compound & symmetry & system & functional & remark & result \\
\hline
Ru3Si2Ta2 & #160 & Ni at the Ru position (NiRu) (site 1 of 3), 1 out of 12 & DFT-HSE06 & doubtful & total spin moment m_s of the cell 0.250 μ_B; largest on-site spin moment 0.031 μ_B \\
YZnAsO & R-3m & neutral As vacancy, 32-atom cell & DFT-r2SCAN & doubtful: the moment doesn't fit the electron count, so bands are partly filled on this k-mesh & total spin moment m_s of the cell 0.556 μ_B; largest on-site spin moment 0.050 μ_B \\
AlGa3In2N6 & #146 & C at the N position (CN) (site 4 of 4), 1 out of 12 & DFT-PBEsol & doubtful: the moment doesn't fit the electron count, so bands are partly filled on this k-mesh & total spin moment m_s of the cell 0.822 μ_B; largest on-site spin moment 0.178 μ_B \\
BaPt & #194 & Al at the Pt position (AlPt), 25% Al-doped & DFT-HSE06 & doubtful: the k-mesh, or the interpolation on it, may be too coarse & total spin moment m_s of the cell 0.000 μ_B; largest on-site spin moment 0.000 μ_B \\
columbite-type O2Sn & - & Mn at the Sn position (MnSn), 25% Mn-doped & optB86b-vdW+U+SOC & - & total spin moment m_s of the cell 2.999 μ_B; largest on-site spin moment 3.015 μ_B; largest orbital moment magnitude on any atom 0.024 μ_B \\
ZrS2I2 & C2/m & neutral Zr-on-S antisite (site 1 of 2), 30-atom cell & HLE16 & - & total spin moment m_s of the cell 4.023 μ_B; largest on-site spin moment 1.302 μ_B \\
24R-SiC & R3m & Cu substituting for Si (site 5 of 8), 3.12% Cu & DFT-r2SCAN & doubtful: the moment doesn't fit the electron count, so bands are partly filled on this k-mesh & total spin moment m_s of the cell 1.625 μ_B; largest on-site spin moment 0.328 μ_B \\
SrMn2Sb2 & P-3m1 & Si substituting for Sb, 1 in 12 & DFT-r2SCAN & doubtful & total spin moment m_s of the cell 0.111 μ_B; largest on-site spin moment 4.362 μ_B \\
Ga2Te5 & #87 & Ni at the Ga position (NiGa), 1 out of 8 & DFT-r2SCAN & - & total spin moment m_s of the cell 3 μ_B; largest on-site spin moment 1.293 μ_B \\
La2O6SrZr & #146 & vanadium at the Zr position, 1 out of 4 & DFT-PBEsol & - & total spin moment m_s of the cell 1 μ_B; largest on-site spin moment 0.771 μ_B \\
Cu2GeO4 & #15 & Fe at the Ge position (FeGe), 1 out of 4 & DFT-PBEsol & doubtful: the cell isn't fully relaxed & total spin moment m_s of the cell 0.000 μ_B; largest on-site spin moment 2.176 μ_B \\
PdCuGaO4 & Imma & neutral Ga vacancy, 28-atom cell & DFT-PBEsol & - & total spin moment m_s of the cell 3 μ_B; largest on-site spin moment 0.409 μ_B \\
chalcopyrite MgSiP2 & I-42d & Cu substituting for Mg, 1 in 16 & r2SCAN+D3(BJ) & - & total spin moment m_s of the cell 1 μ_B; largest on-site spin moment 0.251 μ_B \\
cubic GaN & - & Ag at the Ga position (AgGa), 1 out of 16 & DFT-PBEsol & - & total spin moment m_s of the cell 2 μ_B; largest on-site spin moment 0.366 μ_B \\
SbAuF6 & P-1 & O substituting for F (site 2 of 3), 1 in 24 & DFT-PBEsol & - & total spin moment m_s of the cell 1 μ_B; largest on-site spin moment 0.272 μ_B \\
Ge3Si6Sn & #8 & neutral Si vacancy (VSi) (site 6 of 6), cell size N_atoms = 30 & TASK & doubtful: the moment doesn't fit the electron count, so bands are partly filled on this k-mesh & total spin moment m_s of the cell 0.667 μ_B; largest on-site spin moment 0.102 μ_B \\
CsS2Sc & #160 & P at the S position (PS) (site 2 of 2), 1 out of 14 & r2SCAN+rVV10 & - & total spin moment m_s of the cell 1 μ_B; largest on-site spin moment 0.488 μ_B \\
Mg5Ni3O8 & #166 & neutral Mg vacancy (VMg) (site 3 of 3), cell size N_atoms = 32 & BEEF-vdW & - & total spin moment m_s of the cell 10 μ_B; largest on-site spin moment 1.547 μ_B \\
C2CsO2 & #12 & N at the C position (NC), 1 out of 16 & DFT (LDA) & - & total spin moment m_s of the cell 1 μ_B; largest on-site spin moment 0.215 μ_B \\
AcN4VZn2 & #121 & neutral vanadium-on-Ac antisite, cell size N_atoms = 32 & r2SCAN+rVV10 & - & total spin moment m_s of the cell 2 μ_B; largest on-site spin moment 1.451 μ_B \\
K4NbO12Ta3 & #229 & neutral O vacancy (VO) (next to 1 Nb and 1 Ta), cell size N_atoms = 40 & SCAN+rVV10 & doubtful: the moment doesn't fit the electron count, so bands are partly filled on this k-mesh & total spin moment m_s of the cell 1.313 μ_B; largest on-site spin moment 0.224 μ_B \\
LiNbO3-type ZnSnO3 & R3c & Nb substituting for Sn, 25% Nb & OFR2 & doubtful: the moment doesn't fit the electron count, so bands are partly filled on this k-mesh & total spin moment m_s of the cell 0.870 μ_B; largest on-site spin moment 0.519 μ_B \\
CrRbSe2 & #164 & I at the Se position (ISe), 1 out of 18 & DFT-PBEsol & - & total spin moment m_s of the cell 28 μ_B; largest on-site spin moment 3.044 μ_B \\
CoEu2O14S2Te2 & #2 & Se at the O position (SeO) (site 7 of 7), 1 out of 28 & DFT-r2SCAN & - & total spin moment m_s of the cell 32.09 μ_B; largest on-site spin moment 6.262 μ_B \\
As4Ga2Sr3 & #15 & neutral As vacancy (VAs) (site 2 of 2), cell size N_atoms = 36 & r2SCAN+D3(BJ) & - & total spin moment m_s of the cell 1 μ_B; largest on-site spin moment 0.124 μ_B \\
F6GaNa3 & #148 & Pb at the Ga position (PbGa), 1 out of 4 & BEEF-vdW & - & total spin moment m_s of the cell 1 μ_B; largest on-site spin moment 0.340 μ_B \\
ZnFePO5 & P-1 & neutral Fe vacancy (site 1 of 2), 32-atom cell & GAM & - & total spin moment m_s of the cell 4 μ_B; largest on-site spin moment 3.397 μ_B \\
Cl2O5Sb4 & #14 & Se at the Cl position (SeCl), 1 out of 8 & DFT-PBEsol & - & total spin moment m_s of the cell 1 μ_B; largest on-site spin moment 0.354 μ_B \\
Cs3Cl2Br & P-3m1 & O substituting for Cl, 1 in 8 & DFT-r2SCAN & - & total spin moment m_s of the cell 1.002 μ_B \\
HfO6V2 & #12 & Fe at the vanadium position (Fe_V), 1 out of 6 & DFT-PBEsol & doubtful: the moment doesn't fit the electron count, so bands are partly filled on this k-mesh & total spin moment m_s of the cell 8.454 μ_B; largest on-site spin moment 3.460 μ_B \\
HfPt2S3Se3 & #156 & Sb at the Se position (SbSe) (site 2 of 3), 1 out of 12 & DFT (LDA) & doubtful & total spin moment m_s of the cell 0.000 μ_B; largest on-site spin moment 0.000 μ_B \\
cinnabar-type HgSe & #154 & Mn at the Hg position (MnHg), 1 out of 12 & rVV10 & - & total spin moment m_s of the cell 5 μ_B; largest on-site spin moment 4.229 μ_B \\